Calculated properties

1. antiperovskite BiCa3N, (110) surface plane: band alignment in G0W0 (on r2SCAN's bands) (remark: about 1.0 eV less on a face of like energy) ΔEc relative to InP (G0W0, most stable surface) 3.42 eV